Compound	Space group	System	Theory	Remark	Migration energy for three-dimensional diffusion excluding zero-point energy [eV]	3D migration energy barrier Em with zero-point correction [eV]
V	Im-3m	F_i migration	DFT-r2SCAN	not checked against measurements; run without spin, though r2SCAN would give the crystal moments	0.68	0.67